DFT results

Q: What does DFT (PBEsol) give for MgW4AlC2 (P-6m2)?
A: The D(E) averaged from about 0.2 eV below to about 0.2 eV above E_F is 0.554 states/eV per atom, the modulus of rigidity (Hill average) is 115.3 GPa, the Hill Young's modulus E_H is 288.5 GPa, the elastic constant C11 is 334.2 GPa, the elastic constant C12 is 89.94 GPa and the elastic constant C13 is 142.2 GPa.